Computed values

| Compound | Theory | Remark | Result |
|---|---|---|---|
| melt-quenched amorphous Zn0.53Ga0.4In0.07O1.235 | r2SCAN with HSE06's shift | a learned potential made the glass | index of refraction at 633 nm 1.980 |
| melt-quenched amorphous In0.55Zn0.24Zr0.21O1.485 | r2SCAN+rVV10 | a learned potential made the glass | volumetric mass density 6.230 g/cm^3; Young modulus 101 GPa; mean cation coordination number 5.40; mean bond length ⟨d⟩ 2.111 Å; energy of formation ΔEf -2.18 eV/atom |
| amorphous Zn72In28 oxide | r2SCAN+rVV10 | a learned potential made the glass | volumetric mass density 6.027 g/cm^3; Young modulus 99.7 GPa; mean cation coordination number 4.51; mean bond length ⟨d⟩ 2.041 Å; energy of formation ΔEf -1.61 eV/atom |
| melt-quenched amorphous Zr0.4Si0.3Y0.3O1.85 | r2SCAN+rVV10 | a learned potential made the glass | volumetric mass density 4.521 g/cm^3; Young modulus 102 GPa; mean cation coordination number 5.72; mean bond length ⟨d⟩ 2.089 Å; energy of formation ΔEf -3.51 eV/atom |
| melt-quenched amorphous Si–C–H (44 at.% Si, 31 at.% C and 25 at.% H, mass density 2.415 g cm⁻³) | r2SCAN with HSE06's shift | a learned potential made the glass; this method failed a lab check: refractive index | index of refraction at 633 nm 2.697 |
| melt-quenched amorphous Ta0.78Hf0.13Si0.09O2.39 | r2SCAN with HSE06's shift | a learned potential made the glass | calculated band gap energy by the Tauc method 4.80 eV; index of refraction at 633 nm 2.015 |
| melt-quenched amorphous Zn0.35Ga0.32Al0.22Sn0.11O1.38 | r²SCAN | a learned potential made the glass | static relative permittivity εr 12.4 |
| melt-quenched amorphous SiAlOxNy (Si:Al = 87:13, O:N = 94:6) | r²SCAN | a learned potential made the glass | static relative permittivity εr 4.58 |
| amorphous Si78Li16Ti6 oxide | r²SCAN | a learned potential made the glass | static relative permittivity εr 5.26 |
| melt-quenched amorphous Ge21In15Te64 | r²SCAN | a learned potential made the glass | static relative permittivity εr 31.0 |
| melt-quenched amorphous AlSiOxNy (Al:Si = 50:50, O:N = 56:44) | r2SCAN+rVV10 | a learned potential made the glass | volumetric mass density 2.947 g/cm^3; Young modulus 173 GPa; mean cation coordination number 4.16; mean bond length ⟨d⟩ 1.772 Å; energy of formation ΔEf -2.18 eV/atom |
| amorphous Si64Mg36 oxynitride with 43% N | r2SCAN+rVV10 | a learned potential made the glass | volumetric mass density 2.864 g/cm^3; Young modulus 147 GPa; mean cation coordination number 4.27; mean bond length ⟨d⟩ 1.852 Å; energy of formation ΔEf -2.14 eV/atom |